Simulation summary

r2SCAN predicts that TaVNi6 [Pmm2] (1 + 1 superlattice) has an avg. distance from V to its 12 NNs of 2.523 angstrom.